{"formula": "FePt₃Ni₂", "sg": "Cmmm", "case": "neutral Ni on the Fe site, simulation box of 36 atoms", "xc": "DFT-PBEsol", "near-Fermi-level density of states (DOS, window half-width ≈ 0.4 eV) [states/eV per atom]": 1.227, "DOS spin polarization near EF [%]": -30.57, "M_tot per cell [μ_B]": 30.31, "maximum atom-resolved spin moment [μ_B]": 3.065}
{"formula": "Ni₃Ge₂", "sg": "P2/c", "case": "As atom occupying a Ge lattice site (6-fold site), sublattice concentration 1/12", "xc": "optB88-vdW", "near-Fermi-level density of states (DOS, window half-width ≈ 0.4 eV) [states/eV per atom]": 0.508}
{"formula": "ordered Sr₀.₇₅Ca₀.₂₅S (110) surface", "sg": "P4/mmm", "case": "14.7-Å-thick slab", "xc": "vdW-DF2", "calculated direct gap Eg,dir [eV]": 2.508}
{"formula": "VC", "sg": "P-6m2", "xc": "PBEsol+DMFT", "highest long-lived on-site d-electron moment in the paramagnetic (PM) phase [μ_B]": 0.282, "highest instantaneous on-site magnetic moment of the d electrons [μ_B]": 1.749, "quasiparticle mass enhancement": 1.269}